DFT (r2SCAN) gives Ce3N2Sb2 (C2/m) a Vzz(Sb) of 16.5 ×10²¹ V/m², an asymmetry parameter η of the Sb EFG tensor of 0.14, an abs(CQ) for Sb of 217 MHz, a highest ν_NQR(Sb) of 64.8 MHz, a Vzz(N) of -0.43 ×10²¹ V/m² and an asymmetry parameter η of the N EFG tensor of 0.44.
r²SCAN+U predicts that CsFe3(SeO3)2F6 (P-3m1) has a Vzz(O) of 13.5 ×10²¹ V/m², an asymmetry parameter η of the O EFG tensor of 0.27, an abs(CQ) for O of 8.38 MHz, a highest ν_NQR(O) of 2.48 MHz, a Vzz(F) of 11.8 ×10²¹ V/m² and an asymmetry parameter η of the F EFG tensor of 0.07.
DFT (r2SCAN) predicts that the cesium silver aluminum fluoride CsAg2AlF6 (R-3) has a Vzz(Al) of -0.02 ×10²¹ V/m², an asymmetry parameter η of the Al EFG tensor of 0.00, an abs(CQ) for Al of 0.072 MHz, a highest ν_NQR(Al) of 0.022 MHz, a Vzz(F) of 7.24 ×10²¹ V/m² and an asymmetry parameter η of the F EFG tensor of 0.30.
DFT (r2SCAN) gives the barium palladium silicide BaPdSi4 (C2/m) a Vzz(Ba) of 5.19 ×10²¹ V/m², an asymmetry parameter η of the Ba EFG tensor of 0.63, an abs(CQ) for Ba of 29.6 MHz, a highest ν_NQR(Ba) of 15.8 MHz, a Vzz(Pd) of 2.79 ×10²¹ V/m² and an asymmetry parameter η of the Pd EFG tensor of 0.75.
r²SCAN+U gives the cesium plutonium fluoride Cs2Pu2F7 (Cmmm) a Vzz(Cs) of 13.1 ×10²¹ V/m², an asymmetry parameter η of the Cs EFG tensor of 0.88, an abs(CQ) for Cs of 1.09 MHz and a highest ν_NQR(Cs) of 0.214 MHz.
r²SCAN+rVV10 predicts that the yttrium bismuth arsenide Y3Bi2As (P-3m1) has a Vzz(Bi) of -0.28 ×10²¹ V/m², an asymmetry parameter η of the Bi EFG tensor of 0.00, an abs(CQ) for Bi of 2.83 MHz, a highest ν_NQR(Bi) of 0.471 MHz, a Vzz(As) of -1.70 ×10²¹ V/m² and an asymmetry parameter η of the As EFG tensor of 0.00.
DFT (r2SCAN) predicts that Ni2RuRh intermetallic (I-4m2) has a Vzz(Ru) of 0.92 ×10²¹ V/m², an asymmetry parameter η of the Ru EFG tensor of 0.00, an abs(CQ) for Ru of 10.3 MHz, a highest ν_NQR(Ru) of 3.08 MHz, a Vzz(Rh) of -0.24 ×10²¹ V/m² and an asymmetry parameter η of the Rh EFG tensor of 0.00.
r²SCAN+U predicts that Ba3Cu2F2O4 (I4/mmm) has a Vzz(Cu) of -5.25 ×10²¹ V/m², an asymmetry parameter η of the Cu EFG tensor of 0.00, an abs(CQ) for Cu of 27.9 MHz, a highest ν_NQR(Cu) of 14.0 MHz, a Vzz(O) of 12.3 ×10²¹ V/m² and an asymmetry parameter η of the O EFG tensor of 0.46.